Computed values

Nb-Mn-Pd compound Nb2MnPd9 (P4/mmm) / PET-OMat-S (machine-learned potential) (remark: without LO-TO splitting) / highest optical phonon frequency at Γ: 212 cm^-1